Computed values

When a Hf_La center (site 1 of 2) in In12La3Mg (space group P4/mmm) (1 in 6) is calculated with SG4, the density of states within about 0.4 eV of the Fermi energy is 0.478 states/eV per atom. We ran DFT-HSE06 on Ni substituting for Cu in Hf4CuGaC2 (space group P-6m2) (1 in 4) and found that its density of states within about 0.4 eV of the Fermi energy is 0.360 states/eV per atom. We ran DFT-PBEsol on a neutral Mo vacancy (next to 10 Si) in W2Mo2GeSi7 (space group P4mm) (48-atom cell) and found that its density of states within about 0.4 eV of the Fermi energy is 0.172 states/eV per atom. We ran DFT-HSE06 on an Y_Ba center in Ba2CuO3 (space group Immm) (1 in 10) (remark: doubtful: the average over energy may be far from the value at the Fermi level itself, and can even change the other way) and found that its density of states within about 0.4 eV of the Fermi energy is 0.060 states/eV per atom. When Hf2Cr3Mn (space group R-3m) is calculated with DFT-HSE06, the density of states within about 0.4 eV of the Fermi energy is 0.430 states/eV per atom. We ran DFT-HSE06 on Co2VSi2 (space group I4/mmm) (remark: doubtful: the cells may be in different spin or electronic states, so their differences needn't come from the stated change) and found that its density of states within about 0.4 eV of the Fermi energy is 0.341 states/eV per atom. When Nb3Te8V (space group R-3m) is calculated with LDA+SOC (remark: not the ground state), the density of states within about 0.4 eV of the Fermi energy is 0.693 states/eV per atom, the maximum local spin moment is 1.205 μB and the largest orbital moment magnitude on any atom is 0.019 μB. When an Al_Fe center in Fe2N (space group P-31m) (5.56% Al) is calculated with SCAN, the density of states within about 0.4 eV of the Fermi energy is 0.801 states/eV per atom, the spin polarization near E_F is -29.31 %, the total magnetization of the cell is 34.47 μB and the maximum local spin moment is 2.252 μB.